First-principles data

Task: estimate the LAK on r2SCAN geometries result for a Zn atom (bonded to 3 O; to 4 O without the defect; 2.53 Å from the defect) at an O vacancy (charge 0; the missing O was bonded to 3 In and 1 Zn; nearest metals In at 1.8 Å, In at 2.0 Å, Zn at 2.5 Å, In at 2.7 Å and In at 3.5 Å) in amorphous InZnO_x (In/Zn = 1/3) (remark: such values missed their lab check; a learned potential made the glass; it may ionize in a larger cell).
Answer: QCC C_Q for Zn-67 33.8 MHz

Task: estimate the r²SCAN result for a Zn atom (bonded to 4 O; 2.61 Å from the defect) at interstitial H (charge +1; as a hydroxyl; nearest metals Ga at 2.4 Å, In at 2.5 Å, Zn at 2.6 Å, Zn at 2.7 Å and In at 3.2 Å) in amorphous In-Ga-Zn oxide (In:Ga:Zn = 2:1:3) (remark: such values missed their lab check; a learned potential made the glass; includes a lasting rearrangement of the glass).
Answer: QCC C_Q for Zn-67 -16.5 MHz and quadrupole asymmetry parameter η 0.18

Q: What does HSE06 on r2SCAN geometries give for a Zn atom (neighbours O at 1.95, 1.97, 1.99 and 2.02 Å; nearest metal Zn at 2.90 Å; 2.44 Å from the defect) at interstitial H (charge +1; as a hydroxyl; nearest metals Zn at 2.4 Å, Zn at 2.6 Å, Zn at 3.1 Å, Ga at 3.1 Å and Zn at 3.1 Å) in amorphous Ga-Zn oxide (Ga:Zn = 1:5) (remark: such values missed their lab check; a learned potential made the glass)?
A: The QCC C_Q for Zn-67 is 18.2 MHz and the quadrupole asymmetry parameter η is 0.69.

Task: estimate the r²SCAN result for a Zn atom (bonded to 4 O; 3.14 Å from the defect) at interstitial H (charge -1; as H on metal; nearest metals In at 1.7 Å, Ga at 1.8 Å, Ga at 2.5 Å, Zn at 3.1 Å and Ga at 3.4 Å) in amorphous phase of In-Ga-Zn-O with 1:2:1 cation stoichiometry (remark: such values missed their lab check; a learned potential made the glass; usually not the lowest form at this charge; includes a lasting rearrangement of the glass; the sign means little, as η is near 1).
Answer: QCC C_Q for Zn-67 13.5 MHz and quadrupole asymmetry parameter η 0.99

Task: estimate the HSE06 on r2SCAN geometries result for a Zn atom (bonded to 4 O at 1.89 to 2.14 Å) in amorphous phase of In-Ga-Zn-O with 3:2:1 cation stoichiometry (defect-free, quenched sample 3) (remark: such values missed their lab check; a learned potential made the glass).
Answer: QCC C_Q for Zn-67 27.7 MHz

Task: estimate the HSE06 on r2SCAN geometries result for a Zn atom (bonded to 4 O; 3.98 Å from the defect) at an O vacancy with one H 3.3 Å away (charge -1; as H on metal; the missing O was bonded to 3 In and 1 Zn; the metals nearest to the vacant site are In at 1.8 Å, In at 1.9 Å, In at 2.0 Å, In at 3.4 Å and In at 3.5 Å) in amorphous In-Zn oxide (In:Zn = 2:1) (remark: such values missed their lab check; a learned potential made the glass; metals trap two of the electrons, and in HSE06 such forms are almost never as stable as charge +1).
Answer: QCC C_Q for Zn-67 22.0 MHz

Task: estimate the HSE06 on r2SCAN geometries result for a Zn atom (bonded to 4 O; 3.97 Å from the defect) at interstitial H (charge -1; as H on metal; nearest metals Ga at 1.6 Å, Zn at 1.8 Å, Zn at 3.0 Å, Ga at 3.4 Å and Ga at 3.4 Å) in amorphous Ga-Zn oxide (Ga:Zn = 2:1) (remark: such values missed their lab check; a learned potential made the glass; usually not the lowest form at this charge).
Answer: QCC C_Q for Zn-67 18.4 MHz

Q: What does HSE06 on r2SCAN geometries give for a Zn atom (bonded to 5 O at 2.00 to 2.17 Å) in amorphous InZnO_x (In/Zn = 1/1) (defect-free, quenched sample 6) (remark: such values missed their lab check; a learned potential made the glass; the sign means little, as η is near 1)?
A: The QCC C_Q for Zn-67 is -17.0 MHz.

Task: estimate the HSE06 on r2SCAN geometries result for a Zn atom (bonded to 4 O; 3.91 Å from the defect) at an O vacancy holding one H (charge -1; as H on metal; the missing O was bonded to 1 Ga and 2 Zn; nearest metals Zn at 1.4 Å, Ga at 1.6 Å, Zn at 2.3 Å, Zn at 3.2 Å and Zn at 3.3 Å) in amorphous GaZnO_x (Ga/Zn = 1/2) (remark: such values missed their lab check; a learned potential made the glass; metals trap two of the electrons, and in HSE06 such forms are almost never as stable as charge +1).
Answer: QCC C_Q for Zn-67 -24.4 MHz

Q: What does HSE06 on r2SCAN geometries give for a Zn atom (bonded to 4 O; 3.77 Å from the defect) at an O vacancy (charge 0; the missing O was bonded to 1 Ga and 3 Zn; nearest metals Zn at 1.5 Å, Ga at 1.6 Å, Zn at 2.0 Å, Zn at 2.7 Å and Zn at 3.5 Å) in amorphous phase of In-Ga-Zn-O with 1:3:6 cation stoichiometry (remark: such values missed their lab check; a learned potential made the glass)?
A: The QCC C_Q for Zn-67 is 25.1 MHz.

Task: estimate the r²SCAN result for a Zn atom (bonded to 4 O; 3.73 Å from the defect) at an O vacancy holding one H (charge +1; as H on metal; the missing O was bonded to 1 In and 3 Zn; nearest metals In at 2.0 Å, Zn at 2.1 Å, Zn at 2.3 Å, Zn at 3.1 Å and Zn at 3.2 Å) in amorphous InZnO_x (In/Zn = 1/5) (remark: such values missed their lab check; a learned potential made the glass).
Answer: QCC C_Q for Zn-67 18.4 MHz and quadrupole asymmetry parameter η 0.75

Task: estimate the HSE06 on r2SCAN geometries result for a Zn atom (bonded to 4 O; 2.97 Å from the defect) at an O vacancy (charge +2; the missing O was bonded to 1 In and 2 Zn; nearest metals In at 2.2 Å, Zn at 2.7 Å, Zn at 2.8 Å, Zn at 2.8 Å and Zn at 3.0 Å) in amorphous In-Ga-Zn oxide (In:Ga:Zn = 5:1:6) (remark: such values missed their lab check; a learned potential made the glass; includes a lasting rearrangement of the glass).
Answer: QCC C_Q for Zn-67 21.4 MHz

Q: What does r²SCAN give for a Zn atom (bonded to 4 O; 3.70 Å from the defect) at an O vacancy holding two H (charge 0; as two H on metals; the missing O was bonded to 1 In, 1 Ga and 1 Zn; nearest metals Zn at 2.1 Å, Ga at 2.2 Å, In at 2.6 Å, Ga at 2.8 Å and Zn at 3.1 Å) in amorphous In-Ga-Zn oxide (In:Ga:Zn = 1:4:1) (remark: such values missed their lab check; a learned potential made the glass)?
A: The QCC C_Q for Zn-67 is 24.6 MHz and the quadrupole asymmetry parameter η is 0.78.

Q: What does HSE06 on r2SCAN geometries give for a Zn atom (bonded to 4 O; 3.41 Å from the defect) at interstitial H (charge -1; as H on metal; nearest metals Zn at 1.9 Å, In at 1.9 Å, Zn at 1.9 Å, Zn at 3.2 Å and Zn at 3.2 Å) in amorphous InZnO_x (In/Zn = 1/2) (remark: such values missed their lab check; a learned potential made the glass; usually not the lowest form at this charge; includes a lasting rearrangement of the glass; the sign means little, as η is near 1)?
A: The QCC C_Q for Zn-67 is -16.2 MHz.

Q: What does LAK on r2SCAN geometries give for a Zn atom (bonded to 4 O; 3.87 Å from the defect) at an O vacancy with one H 2.3 Å away (charge -1; as H on metal; the missing O was bonded to 1 In and 2 Ga; the metals nearest to the vacant site are Ga at 1.5 Å, Zn at 1.6 Å, Zn at 2.3 Å, Ga at 2.5 Å and Ga at 3.0 Å) in InGaZnO4 with an amorphous structure (remark: such values missed their lab check; a learned potential made the glass; metals trap two of the electrons, and in HSE06 such forms are almost never as stable as charge +1; the sign means little, as η is near 1)?
A: The QCC C_Q for Zn-67 is 20.1 MHz.

Q: What does HSE06 on r2SCAN geometries give for a Zn atom (bonded to 3 O; to 4 O without the defect; 1.78 Å from the defect) at an O vacancy (charge 0; the missing O was bonded to 1 In, 1 Ga and 2 Zn; nearest metals In at 1.5 Å, Zn at 1.8 Å, Ga at 2.0 Å, Zn at 2.5 Å and Ga at 3.6 Å) in amorphous phase of In-Ga-Zn-O with 1:3:2 cation stoichiometry (remark: such values missed their lab check; a learned potential made the glass)?
A: The QCC C_Q for Zn-67 is -13.6 MHz.

Task: estimate the LAK on r2SCAN geometries result for a Zn atom (bonded to 4 O; 3.38 Å from the defect) at an O vacancy holding one H (charge -1; as H on metal; the missing O was bonded to 1 Ga and 2 Zn; nearest metals Zn at 1.4 Å, Ga at 1.8 Å, Zn at 2.0 Å, Zn at 3.4 Å and In at 3.6 Å) in amorphous phase of In-Ga-Zn-O with 1:1:4 cation stoichiometry (remark: such values missed their lab check; a learned potential made the glass; it may ionize in a larger cell; metals trap two of the electrons, and in HSE06 such forms are almost never as stable as charge +1; the sign means little, as η is near 1).
Answer: QCC C_Q for Zn-67 -14.6 MHz

Q: What does HSE06 on r2SCAN geometries give for a Zn atom (bonded to 3 O; to 4 O without the defect; 2.59 Å from the defect) at an O vacancy (charge 0; the missing O was bonded to 2 Ga and 1 Zn; nearest metals Ga at 1.6 Å, Ga at 1.7 Å, Zn at 2.6 Å, Ga at 3.0 Å and Ga at 3.3 Å) in amorphous GaZnO_x (Ga/Zn = 5/1) (remark: such values missed their lab check; a learned potential made the glass)?
A: The QCC C_Q for Zn-67 is 43.2 MHz.

Q: What does LAK on r2SCAN geometries give for a Zn atom (bonded to 4 O; 3.84 Å from the defect) at an O vacancy (charge +2; the missing O was bonded to 2 Ga and 2 Zn; nearest metals Ga at 1.8 Å, Ga at 2.0 Å, Zn at 2.1 Å, Zn at 2.6 Å and Zn at 3.4 Å) in amorphous Ga-Zn oxide (Ga:Zn = 1:1) (remark: such values missed their lab check; a learned potential made the glass)?
A: The QCC C_Q for Zn-67 is 19.5 MHz.

Task: estimate the HSE06 on r2SCAN geometries result for a Zn atom (bonded to 3 O and 1 H; to 4 O without the defect; 1.72 Å from the defect) at an O vacancy with one H 2.0 Å away (charge -1; as H on metal; the missing O was bonded to 1 In and 2 Ga; the metals nearest to the vacant site are In at 1.5 Å, Ga at 2.0 Å, Ga at 2.6 Å, Zn at 3.3 Å and Ga at 3.4 Å) in amorphous phase of In-Ga-Zn-O with 2:3:1 cation stoichiometry (remark: such values missed their lab check; a learned potential made the glass; it may ionize in a larger cell; metals trap two of the electrons, and in HSE06 such forms are almost never as stable as charge +1).
Answer: QCC C_Q for Zn-67 19.4 MHz

Q: What does HSE06 on r2SCAN geometries give for a Zn atom (bonded to 4 O; 3.69 Å from the defect) (the higher in coupling of 2 such) at an O vacancy (charge 0; the missing O was bonded to 1 In and 3 Zn; nearest metals Zn at 1.5 Å, In at 1.9 Å, Zn at 2.3 Å, Zn at 2.5 Å and Zn at 3.7 Å) in amorphous In-Ga-Zn oxide (In:Ga:Zn = 2:1:2) (remark: such values missed their lab check; a learned potential made the glass)?
A: The QCC C_Q for Zn-67 is 12.2 MHz.

Q: What does LAK on r2SCAN geometries give for a Zn atom (bonded to 4 O; 2.16 Å from the defect) at an O vacancy (charge +2; the missing O was bonded to 1 In and 3 Zn; nearest metals Zn at 2.2 Å, In at 2.2 Å, Zn at 2.3 Å, Zn at 2.3 Å and In at 2.8 Å) in amorphous phase of In-Ga-Zn-O with 5:1:3 cation stoichiometry (remark: such values missed their lab check; a learned potential made the glass)?
A: The QCC C_Q for Zn-67 is 38.8 MHz.

Task: estimate the HSE06 on r2SCAN geometries result for a Zn atom (bonded to 5 O; 3.54 Å from the defect) at interstitial H (charge -1; as H on metal; nearest metals In at 1.9 Å, In at 1.9 Å, In at 3.2 Å, In at 3.2 Å and In at 3.5 Å) in amorphous InZnO_x (In/Zn = 5/1) (remark: such values missed their lab check; a learned potential made the glass; usually not the lowest form at this charge; includes a lasting rearrangement of the glass).
Answer: QCC C_Q for Zn-67 -25.5 MHz